First-principles data

Crystal & Space group & Functional & Mean atomic volume [Å³/atom] \\
\hline
ordered Ti1.5Hf0.5In & P4/mmm & r2SCAN-L & 19.5 \\